Calculations on a vacant As site close to the coherent, pseudomorphic Al0.25Ga0.75As/GaAs(001) interface (6.4-Å depth into GaAs relative to interface 1, bonded to 4 Ga atoms) with HSE06 (remark: one site in one model; a metastable level; this method missed its lab check) yield a vertical charge transition level above the GaAs VBM (charge +1 → 0) of 1.16 eV, a Franck-Condon shift in the final state of the +1 → 0 charge transition of 0.41 eV, a vertical charge transition level above the GaAs VBM (charge 0 → +1) of 0.37 eV, a Franck-Condon shift in the final state of the 0 → +1 charge transition of 0.38 eV and a configuration-coordinate difference ΔQ between the +1 and 0 charge states of 6.3 amu^½ Å.

Calculations on V_O near the HfO2/GaAs(110) interface (site 0.0 Å inside GaAs from interface 1, where the upper (110) face of GaAs meets HfO2, with 1 Ga and 1 Hf nearest neighbours) with HSE06 (remark: one site in one model; a metastable level; this method missed its lab check) yield a vertical charge transition level above the GaAs VBM (charge -1 → -2) of 1.59 eV, a Franck-Condon shift in the final state of the -1 → -2 charge transition of 0.36 eV, a vertical charge transition level above the GaAs VBM (charge -2 → -1) of 0.86 eV, a Franck-Condon shift in the final state of the -2 → -1 charge transition of 0.37 eV and a configuration-coordinate difference ΔQ between the -1 and -2 charge states of 3.7 amu^½ Å.

With HSE06, we obtain for a vacant As site close to the coherent, pseudomorphic In0.5Ga0.5P/GaAs(001) interface (2.1-Å depth into GaAs relative to interface 1, bonded to 4 Ga atoms) (remark: one site in one model; one charge is only metastable; this method missed its lab check) a vertical charge transition level above the GaAs VBM (charge +2 → +1) of 0.43 eV, a Franck-Condon shift in the final state of the +2 → +1 charge transition of 0.67 eV and a configuration-coordinate difference ΔQ between the +2 and +1 charge states of 11.0 amu^½ Å.